the (100) tetragonal Rh₂YZn₄ surface (P4₂/mnm, tetragonal) (3.7 Å thick) was studied in r2SCAN+SOC, where its work function Φ equals 4.09 eV.

Within HSEsol, the (100) orthorhombic Ag₄Cu surface (Cmcm, orthorhombic) (5.9 Å thick) is found to have a work function Φ of 4.24 eV.

The (010) surface of Y3C (Immm) (7.4 Å film) was studied in HSE, where its work function Φ equals 2.58 eV.

the (101) tetragonal AlIn₂Te₄ surface (I4̄2m, tetragonal) (17.0 Å thick) was studied in HSE, where its work function Φ equals 4.88 eV.

A (100) film of BaMnFeP2 (about 8 Å thick) was studied in vdW-DF2, where its work function Φ equals 3.47 eV.

Within OFR2, the (100) monoclinic GeNi₃Si₂ surface (P2₁/m, monoclinic) (11.4 Å thick) is found to have a work function Φ of 4.71 eV.

the (001) orthorhombic Hf₂O₈TiW surface (Immm, orthorhombic) (10.1 Å thick) was studied in GGA-PBEsol (remark: doubtful), where its work function Φ equals 3.70 eV.

the (112̄0) rhombohedral MgN₂Ti surface (R3̄m, rhombohedral) (4.5 Å thick) was studied in GGA-PBEsol, where its work function Φ equals 3.92 eV.

the (110) monoclinic Ag₉Cu surface (C2/m, monoclinic) (11.2 Å thick) was studied in GGA-PBEsol, where its work function Φ equals 4.31 eV.

Within GGA-PBEsol, the (101̄1) rhombohedral Co₂CuSn₄ surface (R3̄m, rhombohedral) (7.0 Å thick) is found to have a work function Φ of 4.36 eV.

The (111) surface of VMo (Fd-3m) (10.5 Å film) was studied in mBEEF, where its work function Φ equals 3.77 eV.

the (110) tetragonal Al₂LaSc surface (P4/mmm, tetragonal) (5.0 Å thick) was studied in GGA-PBEsol, where its work function Φ equals 2.99 eV.

Within GGA-PBEsol, the (010) surface of TaWMo2 (Immm) (9.0 Å film) is found to have a work function Φ of 4.73 eV.

Within r2SCAN-L, the (010) orthorhombic Pt₂ScSi surface (Cmcm, orthorhombic) (14.6 Å thick) is found to have a work function Φ of 3.56 eV.

Within r²SCAN, the (110) tetragonal FeMn₃Ni₂ surface (P4/mmm, tetragonal) (6.0 Å thick) (remark: doubtful) is found to have a work function Φ of 4.43 eV.

the (100) monoclinic Co₂Cu₅ surface (C2/m, monoclinic) (8.2 Å thick) was studied in optPBE-vdW, where its work function Φ equals 4.84 eV.